Computed values

Q: What does DFT-LDA give for Y2Te2S [R-3m, No. 166] (on the lattice of Bi2Te2S)?
A: The lowest zone-center optical phonon frequency (negative if imaginary) is 48.95 cm-1.

Q: What does DFT-LDA give for Y4AsO4Cl [P2/m, No. 10] (-0.5% uniaxial strain along [010])?
A: The hole eff. mass (directional harmonic avg.) is 0.642 m_0, the ΔE vs. the undeformed cell is 0.192 meV/atom and the uniaxial stress σ (positive in tension) is -0.783 GPa.